Computed values

With DFT (r2SCAN), we obtain for O_Cl in tetragonal Cs2SnCl4Br2 (space group No. 139) (1 in 16) a total spin moment ms of the cell of 1 μ_B and a highest spin moment of any atom of 0.775 μ_B. Calculations on orthorhombic In4HgSe3 (010) (space group No. 31) (8.0 Å film) with r2SCAN+D4 (remark: doubtful: it includes the strain energy of another functional's geometry) yield a specific surface energy of 0.30 J m⁻². With sX-LDA, we obtain for the (100) surface of CdTe (space group Pnma) (14.1 Å film) an E_vac − E_CBM of 5.04 eV. In the lab, CdTe (cubic, F-43m) shows an electron affinity of 4.28 eV. With MS-B86bl, we obtain for orthorhombic Ti2Al (010) (space group No. 62) (9.0 Å film) (remark: doubtful: it includes the strain energy of another functional's geometry) a specific surface energy of 1.99 J m⁻². Calculations on Ca4Zn3Cu3Al2 (space group Pm) with DFT (PBEsol) yield a transverse elastic wave velocity in the polycrystal of 2.823 km/s and a Debye temperature (elastic) of 353.6 K. Calculations on Ge_In in tetragonal ScPt6In (space group No. 123) (1 in 4) with MACE-MPA-0 (machine-learned potential) yield a substitutional energy of 0.39 eV. With DFT (PBEsol), we obtain for Re_Si in wurtz-stannite MgCu2SiSe4 (1 in 4) a substitutional energy of 3.18 eV. Calculations on trigonal CdZn2Se3 (10-10) (space group No. 157) (12.2 Å film) with hybrid DFT (HSE06) yield a calculated band gap Eg of 2.51 eV.